{"compound": "wurtzite AlN", "space_group": "P63mc", "system": "Li on Al's site, charge -1, spin 1/2, about C3v symmetry, nucleus: Al with 4 N at 1.87 to 1.91 Å, 1.89 Å from the atom with the most spin, mean of 3 alike", "method": "DFT-HSE06", "quadrupole coupling eQVzz/h of ²⁷Al [MHz]": 5.51, "field-gradient asymmetry η": 0.36, "net spin on the atom (in its Voronoi cell) [electrons]": -0.003, "net s spin on the atom (in its PAW sphere) [electrons]": -0.003, "net p spin on the atom (in its PAW sphere) [electrons]": -0.005, "net d spin on the atom (in its PAW sphere) [electrons]": 0.003}